First-principles data

B-niobium pentoxide, cadmium atom occupying a niobium lattice site (Cd(Nb)); r2SCAN with HSE06 band edges (remark: a charge may not be stable; the host's gap is unsure; the carriers probably lie mostly on the host's atoms); transition level ε(3+/2+) measured from the VBM: 0.89 eV; transition level ε(3+/2+) measured down from the CBM: 3.17 eV; transition level ε(2+/+) measured from the VBM: 1.09 eV; transition level ε(2+/+) measured down from the CBM: 2.97 eV
Pt diffusion along the coincidence interface of Cu(111) with bcc Ta(110), CSL-type match of 14:10 surface cells, in-plane rotation 10.2°, Ta strain 3.1% and -2.7%; PBEsol (remark: the same calculation in r2SCAN missed its lab check; an idealized interface; may depend on the cell's width); Ea along [-101], with any defect formation energy included: 1.85 eV; Ea along [1-21], with any defect formation energy included: 1.85 eV; activation energy in the easiest direction minus the bulk value: -0.58 eV; ΔQ + E_seg for the direction of lowest activation energy, with ΔQ = Qgb − Q_bulk: -1.31 eV
amorphous oxide of Ga and Zn in the atomic ratio 1:5, O atom (neighbours Ga at 1.80 Å (which has 4 O), Ga at 1.83 Å (4 O), Zn at 2.14 Å (3 O); 3.13 Å from the defect) at interstitial H (charge -1; as H on metal; nearest metals Zn at 1.6 Å, Zn at 1.8 Å, Zn at 3.1 Å, Zn at 3.2 Å and Ga at 3.3 Å); r2SCAN (remark: such values missed their lab check; a learned potential made the glass; usually not the lowest form at this charge); ¹⁷O quadrupole coupling constant (C_Q): -4.63 MHz; electric-field-gradient (EFG) asymmetry η: 0.68
adsorbate-free Ir (111) facet, Si atom (bonded to 2 C and 2 Cl) of intact adsorbed SiMe2Cl2, coverage 0.98 × 10¹⁴ cm⁻²; r2SCAN ΔSCF on r2SCAN+rVV10 geometries (remark: its lab check passed, but had no case like this; at best metastable, as a reacted form is lower); binding energy of the Si 2p3/2 photoemission line (zero at the Fermi level, calibrated using one measured line): 101.71 eV
polar orthorhombic HfO2 (space group Pca2_1) with 6.25% of the cations replaced by La and 6.25% by Nb, (001)-oriented film at 0% epitaxial strain, biaxial, one Hf28La2Nb2O64 special quasirandom structure, uniform switching in which polar layers become spacers and vice versa; HSE06 on r2SCAN+rVV10 geometries (remark: not checked against measurements); ferroelectric switching barrier: 49.5 meV per formula unit
bare tetragonal W2N(001), of the β-Mo2N type, ordered monolayer of the carboxylic acid C5H10O2 (R-COOH → RCOO* + ½ H2, R = butyl), 3.64 molecules per nm², 2 per cell; rev-vdW-DF2; number of gauche defects in the tails: 0 per cell; average number of bonds formed with the substrate: 2 per molecule; average O(molecule)–W(surface) bond distance: 2.11 Å
Fe_2 cluster on monolayer WS2, adsorbed without reacting with the surface; rev-vdW-DF2 (remark: the same calculation in r2SCAN+rVV10 missed its lab check; rests on an intact structure that is metastable against reacting with the surface); total energy difference, heaped or upright configuration minus flat-lying configuration: 0.30 eV
the reaction CCHCH2CHCCH2CH2CO* + O* → CCHCH2CHCCHCH2CO* + OH* on Pt(111); harmonic transition-state theory on r2SCAN+rVV10//rev-vdW-DF2 (remark: the same calculation in rev-vdW-DF2 missed its lab check on barriers); common logarithm of the rate constant of the forward reaction in s⁻¹ per site, at 200 °C and unit coverages: -2.4; common logarithm of the rate constant of the forward reaction in s⁻¹ per site, at 300 °C and unit coverages: 0.4; common logarithm of the rate constant of the forward reaction in s⁻¹ per site, at 400 °C and unit coverages: 2.3; log10 of the reverse rate constant in s⁻¹ at 300 °C, per site at unit coverages: 0.1
a-SiO2 (4.1 OH/nm²), reaction O-H* + O-Ge(OH)3* → (O)2Ge(OH)2* + H2O (condensation; following O-H* + GeCl4 → O-GeCl3* + HCl and then O-GeCl3* + H2O → O-GeCl2(OH)* + HCl and then O-GeCl2(OH)* + H2O → O-GeCl(OH)2* + HCl and then O-GeCl(OH)2* + H2O → O-Ge(OH)3* + HCl; the grafted Ge is bonded to one O of the surface), in-plane supercell area of 1.45 nm²; HSE06-D3(BJ)//r2SCAN+rVV10 with a ωB97M-V cluster correction (remark: not checked against measurements; one patch of a glass that a learned potential made); E(separated products) − E(initial state): 0.26 eV
hydroxylated wurtzite ZnO(10-10), with 3.0 terminal OH, 3.0 bridging OH and 3.0 H2O per nm², surface O atom (bonded to H, and to Mo of the adsorbate; donating an H bond to O; 2.3 Å above the adsorbate-free surface's top heavy atom) beside reacted MoO2Cl2 (split into ClHMoO3 (with OH from the slab, with no bond to the surface) and Cl (on Zn)), coverage 0.75 per nm²; r2SCAN on r2SCAN+rVV10 geometries (remark: other products may be lower; less sure, as electrons probably drifted into a level that the hole pulls down); q_Bader(O) with the core hole (hole charge included): -0.74 e
luzonite Ga3AlAs4 (P-43m), Pb on Ga's site, an ordered alloy; r2SCAN with HSE06 band edges (remark: this method missed its lab check on levels); ZPL energy for hole capture by the 0 charge state: 1.23 eV; reorganisation energy λ for hole capture by a centre of charge 0: 0.14 eV; mean energy of the phonons coupled to hole capture by a centre of charge 0: 26 meV; lower bound on the Huang–Rhys factor S for hole capture in charge state 0: 5.3; classical barrier height Eb for nonradiative h⁺ capture at q = 0: 2.13 eV; full width at half maximum of the emission band at 300 K for hole capture at charge 0: 0.21 eV
monoclinic hafnium oxide, niobium-lutetium pair (Nb(Hf)–Lu(Hf)), charge -1, spin 1/2, about C1 symmetry, nucleus: O with 3 Hf at 2.11 to 2.27 Å and 1 Nb at 2.21 Å, 2.21 Å from the atom with the most spin; r2SCAN on HSE06 geometries; quadrupolar coupling constant χ of oxygen-17: 1.07 MHz; Voronoi spin population of the atom: 0.031 electrons
Si–O bond scission in Si(CH3)3–OSiH3 (low-k SiCOH cluster model) by H3PO4 together with H3O⁺ in water, direct mechanism with no adduct intermediate, 3 additional explicit waters, preformed etchant complex at 1 mol/L; ωB97M-V/SMD//B3LYP-D4 (remark: this method missed its lab check; the change with temperature is unreliable); base-10 logarithm of the per-bond Eyring rate in s⁻¹ at 80 °C and a pre-associated etchant concentration of 1 mol L⁻¹: -2.4; base-10 logarithm of the per-bond Eyring rate in s⁻¹ at 160 °C and a pre-associated etchant concentration of 1 mol L⁻¹: -1.4
dissociation of adsorbed CF3C(O)O into adsorbed CF2C(O)O and F on Rh(100); rev-vdW-DF2 (remark: this method missed its lab check); ETS − EIS, with the adsorbed reactant as initial state: 1.17 eV
Ge(100)-(2×1) with 0.5 ML SH and 0.5 ML H (one of each on every dimer, SH all on one side of the row), band of the Ge-H stretch of GeH bonded to three Ge (one mode per cell) at the reacting site after the step S-H* + MoO2Cl2 → S-MoO2Cl* + HCl, in-plane cell area of 1.3 nm²; r2SCAN+rVV10 (remark: the product may have lower forms); mean length of the bonds involved in the stretch: 1.538 Å; longitudinal interatomic force constant (Cartesian IFC) of the bond: 15.3 eV/Å²
reaction MoH2Cp2* → MoHCp2* + H* on Si-terminated Mo5Si3(110); harmonic transition-state theory on r2SCAN+rVV10//rev-vdW-DF2 (remark: the same calculation in rev-vdW-DF2 missed its lab check on barriers); log10 of the forward rate constant in s⁻¹ at 200 °C: 11.6; log10 of the forward rate constant in s⁻¹ at 300 °C: 12.0; log10 of the forward rate constant in s⁻¹ at 400 °C: 12.3; log10 of the reverse rate constant in s⁻¹ at 300 °C, per site at unit coverages: 4.1; log10 of the reaction probability per incident gas molecule at 300 °C: 0.0
Re on Ta's site in amorphous Ta75Si25, mean over sites; PBEsol on r2SCAN geometries (remark: not checked against measurements; a learned potential made the glass); formation energy of the substitutional atom, bulk Re and Ta references: -0.38 eV
ruthenium monosilicide (Pm-3m, cubic), platinum diffusion via vacancies, replacing ruthenium, with a ruthenium-site vacancy as its partner; optB86b-vdW on r2SCAN geometries (remark: the same calculation in r2SCAN missed its lab check; may not be converged with the cell's size; an upper bound); Q at fixed vacancy concentration: 3.43 eV
rhombohedral Bi2Se3 (R-3m), Ce on Bi's site; r2SCAN+rVV10 with HSE06 band edges + a polaron self-interaction correction (remark: spin-orbit coupling matters here, and is left out; less sure for a partly filled d or f shell; this method missed its lab check); transition level ε(+/0) measured from the VBM: 0.15 eV; transition level ε(+/0) measured down from the CBM: 0.65 eV
rutile TiO2 with 2 Y for Ti and 1 O vacancy in 8 formula units, lowest arrangement found, (101) film clamped to the lattice of MoO2, space group P1, the ideal rutile cell's axes; r2SCAN+rVV10 (remark: not checked against measurements; the film keeps a shear from its dopants' order; undoped rutile TiO2 comes out much too soft; includes local shifts around the defects); P_ionic from formal oxidation states: 10.4 μC/cm2
4H-silicon carbide, aluminum atom occupying a carbon lattice site (Al(C)), Al_C(h) in 4H, charge state +3, 2 unpaired e⁻, off-center, interstitial–vacancy-pair-like, phonon scattering by free carriers omitted, N = 1×10^20 cm^-3, orientationally averaged; r2SCAN + T-matrix and Boltzmann transport (remark: this method missed its lab check on dopants that give free carriers; the defect's scattering is probably a little low; leaves out scattering by the defect's spin or reorientation); lattice thermal conductivity reduction at 300 K: 64 %; thermal resistivity increment ΔW (300 K): 4.2 m K/kW
interstitial H in amorphous InGaZnO4 (cooling rate of 270 × 10¹² K/s), arithmetic mean of 6 sites, each with 1 In and 2 Zn adjacent to the hydroxyl group's O atom; HSE06 (remark: a learned potential made the glass; not checked against measurements); lowest single-step proton hopping barrier between O atoms, charge state +1: 0.91 eV
perovskite SrHfO3 with 1 Zn for Hf and 2 La for Sr in 8 formula units, lowest arrangement found, stress-free, space group P1, pseudocubic axes a ≤ b ≤ c, single domain at 0 K and fixed strain; PBEsol (remark: the same calculation in r2SCAN+rVV10 missed its lab check); smallest principal value of the zero-frequency dielectric tensor: 28.4; middle principal value of the diagonalised static permittivity tensor: 28.8; static relative permittivity εr (maximum principal value): 31.4
stibnite (antimony trisulfide), molybdenum atom occupying an antimony lattice site (Mo(Sb)), 4c Wyckoff site, 5 S neighbors, mean distance 2.70 Å; DD-RSH-CAM (remark: less sure for a partly filled d or f shell; the carriers may be the host's own); transition level ε(0/2-) measured from the VBM: 1.50 eV; transition level ε(0/2-) measured down from the CBM: 0.31 eV